DFT results

According to DFT-PBEsol, the (110) surface of Ni2ZnCu (Fm-3m) (8.0 Å slab) (remark: doubtful) has a N(E) within ~0.2 eV of EF of 0.559 states/eV per atom.
According to optB88-vdW, the (110) surface of fcc Ir (Fm-3m) (8.1 Å slab) has a N(E) within ~0.2 eV of EF of 1.192 states/eV per atom.
According to DFT (r2SCAN), the (100) surface of Sc2Ni2Sn (P4/mbm) (7.1 Å slab) has a N(E) within ~0.2 eV of EF of 0.657 states/eV per atom.
According to DFT-PBEsol, CoAg (P-6m2) has a N(E) within ~0.2 eV of EF of 1.187 states/eV per atom, an avg. Fermi velocity vF of 2.981 10⁵ m/s, a spin polarization ratio near the Fermi energy of -74.50 % and a largest local magnetic moment (spin contribution) of 1.808 μB.
According to DFT-PBEsol, the (110) surface of ordered Zr0.5Ti0.5N (P4/mmm) (6.6 Å slab) has a N(E) within ~0.2 eV of EF of 0.427 states/eV per atom.
At the DFT-PBE level, TiNiSi2 (Pmn21) shows a N(E) within ~0.2 eV of EF of 0.356 states/eV per atom.
At the PBE+D2 level, the (110) surface of Heusler LiAg2Sn (6.9 Å slab) shows a N(E) within ~0.2 eV of EF of 0.396 states/eV per atom.
According to DFT (r2SCAN), the (11-20) surface of WC-type MoN (P-6m2) (12.8 Å film) has a N(E) within ~0.2 eV of EF of 0.528 states/eV per atom.
At the DFT-PBE level, the (100) surface of YNi2B2C (I4/mmm) (5.3 Å slab) shows a N(E) within ~0.2 eV of EF of 0.536 states/eV per atom.
According to DFT-PBEsol, the (010) surface of ordered InAs0.5Sb0.5 (Cm) (5.7 Å slab) has a N(E) within ~0.2 eV of EF of 0.313 states/eV per atom.
At the DFT-PBEsol level, a (100)-oriented film of ordered Sn0.5Ge0.5 (thickness ≈ 11 Å) (remark: doubtful) shows a N(E) within ~0.2 eV of EF of 0.370 states/eV per atom.
At the DFT-PBE level, the (100) surface of Ni2GeSi (P21) (9.3 Å film) shows a N(E) within ~0.2 eV of EF of 0.409 states/eV per atom.
According to vdW-DF, a (110)-oriented film of NiAl (ca. 12 Å thick, outermost aluminum exchanged for iron) has a N(E) within ~0.2 eV of EF of 0.654 states/eV per atom, a spin polarization ratio near the Fermi energy of -42.48 % and a largest local magnetic moment (spin contribution) of 3.056 μB.
According to revPBE, a (111)-oriented film of Pt3Zn (ca. 9 Å thick, outermost zinc exchanged for gallium) has a N(E) within ~0.2 eV of EF of 0.842 states/eV per atom.
At the DFT-PBE level, the (110) surface of CoPtAuCu (Pmm2) (4.4 Å film) shows a N(E) within ~0.2 eV of EF of 0.945 states/eV per atom, a spin polarization ratio near the Fermi energy of -64.75 % and a largest local magnetic moment (spin contribution) of 2.034 μB.
At the optB86b-vdW level, the (110) surface of BaPbSO6 (F-43m) (8.8 Å slab) (remark: doubtful: the cell's symmetry or starting geometry may have kept it from a lower structure) shows a N(E) within ~0.2 eV of EF of 1.288 states/eV per atom.
At the r2SCAN+D3(BJ) level, an atomically thin sheet of TiSTe (P3m1) (2-layer-thick film) shows a N(E) within ~0.2 eV of EF of 0.305 states/eV per atom.
At the BLYP level, the (100) surface of D022 TiAl3 (11.5 Å slab) shows a N(E) within ~0.2 eV of EF of 0.658 states/eV per atom.
According to DFT-PBE, the (10-10) surface of Ir2AlSi2 (P-3m1) (7.1 Å slab) has a N(E) within ~0.2 eV of EF of 0.347 states/eV per atom.
At the DFT (LDA) level, the (110) surface of ordered W0.5Mo0.5 (Cmme) (7.7 Å slab) shows a N(E) within ~0.2 eV of EF of 0.885 states/eV per atom.
At the DFT-PBEsol level, a (11-20)-oriented film of TaN (ca. 7 Å thick, outermost tantalum exchanged for niobium) shows a N(E) within ~0.2 eV of EF of 0.525 states/eV per atom.
According to DFT-PBE, In (Im-3m) has a N(E) within ~0.2 eV of EF of 0.452 states/eV per atom and an avg. Fermi velocity vF of 15.28 10⁵ m/s.
According to r2SCAN+rVV10, HfTaTe4 (P2/m) (remark: doubtful) has a N(E) within ~0.2 eV of EF of 0.489 states/eV per atom.
According to r2SCAN+SOC, PtSi2C2Sn (Imm2) (remark: doubtful) has a N(E) within ~0.2 eV of EF of 0.129 states/eV per atom.
At the DFT (LDA) level, the (10-11) surface of hexagonal close-packed Cd (9.5 Å slab) (remark: doubtful: the cells may differ in a second way, such as a distortion that only some of them made, so their differences needn't come from the stated change) shows a N(E) within ~0.2 eV of EF of 0.275 states/eV per atom.
At the DFT (LDA) level, TiMoN2 (P-3m1) (remark: doubtful) shows a N(E) within ~0.2 eV of EF of 0.263 states/eV per atom.
According to r2SCAN+rVV10, the (100) surface of CoPtGe2 (Pmn21) (5.4 Å slab) has a N(E) within ~0.2 eV of EF of 0.660 states/eV per atom.
At the DFT (LDA) level, a (100)-oriented film of AlSb (ca. 14 Å thick, outermost antimony exchanged for bismuth) shows a N(E) within ~0.2 eV of EF of 0.441 states/eV per atom.
According to DFT-PBEsol, the (010) surface of ordered PtGe0.5Si0.5 (P21/m) (3.7 Å slab) has a N(E) within ~0.2 eV of EF of 0.587 states/eV per atom.
According to DFT-PBE, the (11-20) surface of LiPd (P-6m2) (5.5 Å slab) (remark: doubtful) has a N(E) within ~0.2 eV of EF of 0.381 states/eV per atom.
At the DFT-PBEsol level, the (110) surface of TiFe (Pm-3m) (8.2 Å film) shows a N(E) within ~0.2 eV of EF of 0.948 states/eV per atom.
According to DFT-PBEsol, the (010) surface of Ag3O4 (P21/c) (4.6 Å film) has a N(E) within ~0.2 eV of EF of 0.864 states/eV per atom.